First-principles data

With GGA-PBEsol, we obtain for Sn3Ag in I4/mmm, no. 139 a resistivity times mean free path, ρλ (in the basal plane) of 9.460 10⁻¹⁶ Ω m² and a resistivity times mean free path, ρλ (along c) of 9.359 10⁻¹⁶ Ω m².